## SrPb2I2Br4 (Pm)
vdW-DF2 results
remark: doubtful: it includes the strain energy of another functional's geometry
energy relative to the composition-weighted average of SrPb2Br6 and SrPb2I6 in their R-3m forms: 12.71 meV atom⁻¹